DFT results

| Compound | Symmetry | System | Functional | Result |
|---|---|---|---|---|
| Fe2NCl | P3m1 | using the Co2NCl cell parameters | PBE | density of states within about 0.2 eV of the Fermi level 0.982 states/eV per atom; mean Fermi velocity 1.810 10⁵ m/s; spin polarisation near the Fermi level -20.76 %; largest spin moment on one atom 2.605 μB |
| BiSbSeTe2 | - | 2D slab, -3% equibiaxial in-plane strain | PET-OMAD-S (machine-learned potential) | energy relative to the unstrained cell 11.60 meV/atom; mean in-plane stress, positive in tension -2.132 N/m |
| alpha-sodium aluminate | - | - | SevenNet-0 (machine-learned potential) | volume 10 Å³/atom |
| BiSbTe3 | R3m | +1.5% uniaxial deformation along [11-20], cell otherwise fixed | PET-MAD-S 1.6+D3(BJ) (machine-learned potential) | energy relative to the unstrained cell 1.410 meV/atom; uniaxial stress, positive in tension 0.854 GPa |